Crystal & Space group & System & Method & Remark & Result \\
\hline
monoclinic Te3Ti2(100) & C2/m, monoclinic & 18.0-Å-thick slab & DFT-LDA & - & N(E) within ~0.2 eV of EF 0.887 states/eV per atom \\
orthorhombic CrHf2N3(001) & Immm, orthorhombic & 9.2-Å-thick slab & PBEsol+SOC & - & N(E) within ~0.2 eV of EF 0.351 states/eV per atom; largest atomic spin magnetic moment 2.535 μB; max. abs. orbital moment on a single atom 0.014 μB \\
rhombohedral IrSrZn2(11-20) & R-3m, rhombohedral & 8.6-Å-thick slab & GGA-PBEsol & - & N(E) within ~0.2 eV of EF 0.419 states/eV per atom \\
L12 FePd3(311) & - & 5.8-Å-thick slab & GGA-PBEsol & - & N(E) within ~0.2 eV of EF 0.956 states/eV per atom; largest atomic spin magnetic moment 3.369 μB \\
tetragonal Ce2PbPd2(100) & P4/mbm, tetragonal & 3.9-Å-thick slab & r2SCAN+SOC & - & N(E) within ~0.2 eV of EF 4.268 states/eV per atom \\
cubic AgAuPdSn(110) & F-43m, cubic & 4.6-Å-thick slab & GGA-PBEsol & doubtful & N(E) within ~0.2 eV of EF 0.483 states/eV per atom \\
tetragonal AlAuTa2(110) & P4mm, tetragonal & 8.0-Å-thick slab & HSE06 hybrid DFT & - & N(E) within ~0.2 eV of EF 0.483 states/eV per atom \\
trigonal BiCs2F6(10-10) & P-3m1, trigonal & 22.4-Å-thick slab & HSE06 hybrid DFT & doubtful: the average over energy may be far from the value at the Fermi level itself, and can even change the other way & N(E) within ~0.2 eV of EF 0.531 states/eV per atom \\
orthorhombic CN4Zr5(010) & Immm, orthorhombic & 4.6-Å-thick slab & AM05 & doubtful & N(E) within ~0.2 eV of EF 0.409 states/eV per atom \\
cubic CeHg & Pm-3m, cubic & - & r2SCAN meta-GGA & - & N(E) within ~0.2 eV of EF 4.690 states/eV per atom; average Fermi velocity 1.003 10⁵ m/s; spin polarization near the Fermi level 84.60 %; largest atomic spin magnetic moment 0.929 μB \\
hexagonal Ga3RhSc3Si2(10-10) & P-62m, hexagonal & 22.6-Å-thick slab & GGA-PBEsol & - & N(E) within ~0.2 eV of EF 0.357 states/eV per atom \\
tetragonal AuPSr & I4_1md, tetragonal & - & rev-vdW-DF2 & - & N(E) within ~0.2 eV of EF 0.265 states/eV per atom \\
tetragonal AgGa2Sc2(100) & P4/mbm, tetragonal & 6.7-Å-thick slab & optB88-vdW & - & N(E) within ~0.2 eV of EF 1.171 states/eV per atom \\
hexagonal AsBiHf4P2(11-20) & P-6m2, hexagonal & 9.3-Å-thick slab & r2SCAN meta-GGA & - & N(E) within ~0.2 eV of EF 0.360 states/eV per atom \\
Ti4Al5 & I4/mmm & (110) surface, 18.3 Å film & GGA-PBEsol & - & N(E) within ~0.2 eV of EF 0.916 states/eV per atom \\
rhombohedral NaSmTe2(11-20) & R-3m, rhombohedral & 4.5-Å-thick slab & GGA-PBEsol & - & N(E) within ~0.2 eV of EF 2.276 states/eV per atom; spin polarization near the Fermi level 95.86 %; largest atomic spin magnetic moment 5.450 μB \\
tetragonal SeSiU(100) & I4/mmm, tetragonal & 5.8-Å-thick slab & DFT-LDA & - & N(E) within ~0.2 eV of EF 2.336 states/eV per atom; spin polarization near the Fermi level 76.51 %; largest atomic spin magnetic moment 1.768 μB \\
trigonal CN2Zr6(10-10) & P-31m, trigonal & 9.8-Å-thick slab & DFT-LDA & - & N(E) within ~0.2 eV of EF 0.998 states/eV per atom \\
tetragonal Au4PtY5(101) & P4/mmm, tetragonal & 10.4-Å-thick slab & DFT-LDA & - & N(E) within ~0.2 eV of EF 0.736 states/eV per atom \\
tetragonal Al2Sc3Zn(101) & P4/mmm, tetragonal & 12.5-Å-thick slab & r2SCAN meta-GGA & - & N(E) within ~0.2 eV of EF 0.742 states/eV per atom \\
BPt2 & - & film with its surfaces parallel to the (10-11) planes, thickness ~10 Å, Pd replacing the outermost Pt atoms & r2SCAN meta-GGA & - & N(E) within ~0.2 eV of EF 0.320 states/eV per atom \\
Mg2Sc2Ag3 & R-3m & (0001) surface, 21.3 Å film & GGA-PBEsol & - & N(E) within ~0.2 eV of EF 0.640 states/eV per atom \\
tetragonal Mg3Ni4Sc(110) & P4/mmm, tetragonal & 4.4-Å-thick slab & GGA-PBEsol & - & N(E) within ~0.2 eV of EF 0.761 states/eV per atom \\
orthorhombic HfN2Nb(010) & Pbcm, orthorhombic & 10.5-Å-thick slab & GGA-PBEsol & - & N(E) within ~0.2 eV of EF 0.368 states/eV per atom \\
Nb6WRh & I4/mmm & (100) surface, 6.8 Å film & r2SCAN meta-GGA & - & N(E) within ~0.2 eV of EF 1.034 states/eV per atom \\
Co2IrNi & - & film with its surfaces parallel to the (11-20) planes, thickness ≈ 8 Å & HISS & doubtful: the run may have ended in a false, metastable or unconverged electronic or spin state & N(E) within ~0.2 eV of EF 0.155 states/eV per atom; spin polarization near the Fermi level 22.42 %; largest atomic spin magnetic moment 2.292 μB \\
orthorhombic CuRh3Zn2(010) & Cmmm, orthorhombic & 18.9-Å-thick slab & HISS & - & N(E) within ~0.2 eV of EF 0.414 states/eV per atom \\
CaCuBi & - & (110) film, about 9 Å thick & MS0 & - & N(E) within ~0.2 eV of EF 0.099 states/eV per atom \\
tetragonal IrNdSi3(100) & I4mm, tetragonal & 8.4-Å-thick slab & GGA-PBEsol & - & N(E) within ~0.2 eV of EF 1.221 states/eV per atom; spin polarization near the Fermi level 63.19 %; largest atomic spin magnetic moment 3.280 μB \\
tetragonal CaNi4Si6(001) & I-42m, tetragonal & 12.6-Å-thick slab & GGA-PBEsol & - & N(E) within ~0.2 eV of EF 0.350 states/eV per atom \\
IrW & - & film with its surfaces parallel to the (110) planes, slab thickness ca. 8 Å, Miller indices {100} in the underlying cubic lattice, Pt substitution at the outermost Ir positions & WC & - & N(E) within ~0.2 eV of EF 0.682 states/eV per atom \\
Ag & - & - & HISS & - & N(E) within ~0.2 eV of EF 0.224 states/eV per atom; average Fermi velocity 16.85 10⁵ m/s \\